DFT results

When Bi4Sb2Te9 (Cm) is calculated with HLE16, the theoretical lowest direct band-gap energy E_dir is 0.780 eV.
When Ba4Mg3Cd (P4/mmm) is calculated with PET-OMAD-S (machine-learned potential), the volume is 38.3 A^3/atom.
We ran PET-OMat-S (machine-learned potential) on PdAu2Zn2 (R-3m) and found that its volume is 16.0 A^3/atom.
We ran TASK on C6H8B2Te4 (P-1) (at 2 GPa) and found that its theoretical lowest direct band-gap energy E_dir is 1.776 eV.